formula; system; theory; remark; ¹⁷O quadrupole coupling constant (C_Q) [MHz]
a-InGaZnO4 (low density, 5.24 g/cc); "O atom (bonded to 1 In and 2 Ga; 2.60 Å from the defect) at an O vacancy (charge 0; the missing O was bonded to 2 Ga and 1 Zn; nearest metals Ga at 1.6 Å, Ga at 1.7 Å, Zn at 2.6 Å, Ga at 3.3 Å and Zn at 3.5 Å)"; LAK on r²SCAN geometries; "such values missed their lab check; a learned potential made the glass"; 4.75